crystal & system & functional & remark & E$_{ads}$ for reactive adsorption from the gas phase (negative if exothermic) [eV] \\
\hline
Cl2 adsorbed on Si(111), with one H on each top Si atom & coverage 0.87 per nm², reacted: split into 2 × Cl (on Si), 1 Cl-Cl bond opened & ωB97M-V//r2SCAN+rVV10 & not checked against measurements; other products may be lower & -2.65 \\
BCl2 adsorbed on α-cristobalite SiO2(101) with 4.9 single silanols per nm² & coverage 0.61 per nm², reacted: split into BOHCl (with OH from the surface, unbound) and Cl (on Si), 1 B-Cl bond opened & RPBE-D3//r2SCAN+rVV10 & the same calculation in r2SCAN+rVV10 missed its lab check; other products may be lower & -0.77 \\